Simulation summary

compound; symmetry; case; method; result
orthorhombic Rh4CuAl3; Pmmm; -; DFT-PBEsol; calculated electronic band gap 0.00 eV
Hg4STe3; R3m; -; PET-MAD-S 1.6 (machine-learned potential); E_form -0.19 eV atom⁻¹
Sr3Au2Fe2O5Se2; I4/mmm; -; DFT (LDA); "electronic DOS in a window of about ±0.4 eV centered on the Fermi energy 0.347 states/eV per atom; spin polarization near the Fermi level -30.43 %; highest spin moment of any atom 2.988 μ_B"
trigonal ZrP2O6F2; P-3m1; -; rev-vdW-DF2; mean atomic volume 13.8 Å^3/atom
BaNiS2O8; R-3; on the lattice of BaNiSe2O8; DFT (LDA); calculated electronic band gap 1.21 eV
Mg2PbSnS4; P2/m; -; DFT-HSE06; mean atomic volume 21.6 Å^3/atom
CO2; P42/mnm; started as P42/mnm; HISS; calculated electronic band gap 9.45 eV
monoclinic SnGeS2Se2; Cm; biaxially strained by +2% in the (100) plane; HSE06+D3; mean atomic volume 23.9 Å^3/atom
zinc(II) bromide; -; two-dimensional crystal; DFT (LDA); IP 7.03 eV
tetragonal Pd3Ni3GeSi5; P4mm; uniaxial [110] strain of -3.6%; DFT-r2SCAN; "electronic DOS in a window of about ±0.4 eV centered on the Fermi energy 0.285 states/eV per atom; energy difference ΔE with respect to the unstrained lattice 13.55 meV/atom; uniaxial stress σ (positive in tension) -9.086 GPa"
tetragonal EuCuSBr; P4/nmm; -; DFT-r2SCAN; magnetic moment 1.73 Bohr magnetons per atom
orthorhombic IrAsTe; Pmn21; -; DFT-r2SCAN; mean atomic volume 20.7 Å^3/atom
monoclinic C20H12Cl2N4O4; Cc; -; rVV10; calculated electronic band gap 1.39 eV
rhombohedral HgBiP; R3m; -; DFT-PBEsol; "polycrystalline shear modulus in the Voigt-Reuss-Hill approximation 10.84 GPa; polycrystalline Young's modulus (Hill) 28.69 GPa; C11 54.29 GPa; C12 25.96 GPa; C13 16.22 GPa; C33 31.20 GPa"
rhombohedral ZnIn4P4S; R3m; -; SCAN; calculated electronic band gap 0.90 eV
trigonal Mg6MnAs2; P3; -; DFT-PBEsol; mean atomic volume 20.0 Å^3/atom
tetragonal MgAg2GeSe4; I-42m; -; DFT-r2SCAN; E_form -0.53 eV atom⁻¹
trigonal MnN2Se2; P-3m1; -; r2SCAN+rVV10; magnetic moment 0.60 Bohr magnetons per atom
trigonal CaSbAsO6; P-31m; fixed SrSbAsO6 cell; DFT-PBEsol; electron effective mass m* 0.46 mₑ
MgMnCoPt; F-43m; -; HSE12; calculated electronic band gap 0.00 eV
tetragonal Ti3Ni4; I4/mmm; -; PET-OMat-S (machine-learned potential); "polycrystalline shear modulus in the Voigt-Reuss-Hill approximation 55.44 GPa; polycrystalline Young's modulus (Hill) 148.3 GPa; C11 191.2 GPa; C12 148.5 GPa; C13 110.5 GPa; C33 250.0 GPa"
monoclinic Ru3Cu2Co2; C2/m; -; PBEsol+SOC; magnetic moment 0.38 Bohr magnetons per atom
cubic gallium monosulfide; Fm-3m; -; DFT-PBEsol; "electronic DOS in a window of about ±0.2 eV centered on the Fermi energy 0.415 states/eV per atom; mean carrier speed at the Fermi energy 8.810 10⁵ m/s"
cubic Ti3Ru; Fm-3m; at a pressure of 7.5 GPa; PBEsol+DMFT; "maximum dynamically screened moment of a d shell in the paramagnetic state 0.635 μ_B; largest instantaneous d-electron local moment 1.765 μ_B; quasiparticle mass renormalization 1.363"